Simulation summary

Task: estimate the HSE06 hybrid DFT result for a silver-for-platinum substitution (Ag_Pt) in CuPdPt₂Sc₄ [R3̄m, rhombohedral] (1 in 8).
Answer: DOS within ~0.4 eV of EF 0.471 states/eV per atom

Q: What does r2SCAN meta-GGA give for the (110) surface of Sr3NiAu [C2/m] (12.0 Å film)?
A: The DOS within ~0.2 eV of EF is 0.819 states/eV per atom.

Task: estimate the r2SCAN meta-GGA result for ordered Hf₀.₅Ti₂.₅VN₂ [Pm, monoclinic].
Answer: DOS within ~0.4 eV of EF 0.532 states/eV per atom

Q: What does r2SCAN meta-GGA give for a (110) film of TiRuRhZn (about 9 Å thick, with Ag for the outermost Rh)?
A: The DOS within ~0.2 eV of EF is 0.580 states/eV per atom.

Q: What does r2SCAN meta-GGA give for a neutral missing lanthanum atom (v_La) (6-fold site) in CuLa₃N₃ [P4/mmm, tetragonal] (28-atom cell)?
A: The DOS within ~0.4 eV of EF is 0.158 states/eV per atom.

Q: What does r2SCAN meta-GGA give for a neutral missing chromium atom (v_Cr) in CrMo₃ [Pm3̄n, cubic] (32-atom cell, Mo-rich)?
A: The E_f is 3.37 eV.

Q: What does DD-r2SCANH give for a neutral missing tin atom (v_Sn) in SnSrGeO₅ [C2/c, monoclinic] (32-atom cell) (remark: doubtful)?
A: The calculated largest spacing between adjacent energy levels near the Fermi level is 2.816 eV.

Q: What does DFT (PBEsol) give for Ga₄CuRh₃ [I4/mmm, tetragonal]?
A: The K0 is 178 GPa.

Q: What does PET-OMat-S (machine-learned potential) give for Cu₄Ni₂Sc [I4/mmm, tetragonal] (remark: without LO-TO splitting)?
A: The highest Γ-point phonon frequency is 312 cm-1.

Q: What does r2SCAN meta-GGA give for Co8Fe4Si3Ge [P4/mmm]?
A: The ρ is 7.943 g/cm³, the avg. NN distance rNN is 2.420 Å, the unit cell dimension a is 5.607 Å, the unit cell dimension c is 5.664 Å, the average distance from Si to its 8 nearest neighbors is 2.409 Å and the average distance from Ge to its 8 nearest neighbors is 2.452 Å.

Q: What does WC give for Zn₂IrMg₂(110) [C2/c, monoclinic] (8.5 Å film) (remark: doubtful: it includes the strain energy of another functional's geometry)?
A: The E_surf is 1.22 J/m².

Q: What does DD-RSH-CAM give for MnAg₂F₅ [C2/c, monoclinic]?
A: The calculated largest spacing between adjacent energy levels near the Fermi level is 6.358 eV, the calculated energy gap between occupied and unoccupied states is 6.358 eV and the largest local magnetic moment (spin contribution) is 3.568 μB.

Q: What does PBEsol+D3(BJ) give for the (110) surface of BaAuO2 [C2/m] (20.6 Å film) (remark: doubtful: it includes the strain energy of another functional's geometry)?
A: The E_surf is 1.40 J/m².

Q: What does r2SCAN meta-GGA give for ordered Hf₀.₈Zr₀.₂Co(110) [P4/mmm, tetragonal] (4.4 Å film) (remark: doubtful)?
A: The E_surf is 2.06 J/m².

Task: estimate the r2SCAN meta-GGA result for a bismuth-for-niobium substitution (Bi_Nb) in Pd₂Nb [Immm, orthorhombic] (1 in 9).
Answer: substitutional energy 1.62 eV

Task: estimate the HSE12s result for a neutral missing hydrogen atom (v_H) (site 3 of 3) in NaBH₃ [P1̄, triclinic] (60-atom cell).
Answer: calculated largest spacing between adjacent energy levels near the Fermi level 2.425 eV, calculated energy gap between occupied and unoccupied states 2.425 eV, total spin magnetic moment of the cell 1 μB and largest local magnetic moment (spin contribution) 0.111 μB